First-principles data

With RPBE, we obtain for transport of a substitutional Sn atom with an accompanying vacancy on the Al sublattice along the Σ3 (111)[1-10] symmetric tilt grain boundary of CsCl-prototype IrAl (remark: not checked against measurements) a migration barrier along [1-10] of 1.64 eV, a migration barrier along [11-2] of 1.64 eV, a migration barrier along the easiest direction, referenced to bulk of -0.59 eV and a migration barrier in the easiest direction minus the bulk's, plus the segregation energy of -0.99 eV.